crystal & system & theory & remark & C_Q (e²qQ/h) of ²H [MHz] & quadrupolar asymmetry parameter η$_{Q}$ \\
\hline
amorphous InGaZnO4 of low density (5.53 g/cm³) & H atom (neighbours Zn at 1.71 Å (which has 3 O), In at 2.15 Å (5 O); nearest O at 2.63 and 2.70 Å) at an O vacancy holding one H (charge -1; as H on metal; the missing O was bonded to 1 In, 1 Ga and 1 Zn; nearest metals Zn at 1.8 Å, In at 2.4 Å, Ga at 2.8 Å, In at 2.9 Å and Zn at 3.0 Å) & LAK on r²SCAN geometries & such values missed their lab check, which had only other elements; a learned potential made the glass; metals trap two of the electrons, and in HSE06 such forms are almost never as stable as charge +1; includes a lasting rearrangement of the glass & 0.050 & 0.13 \\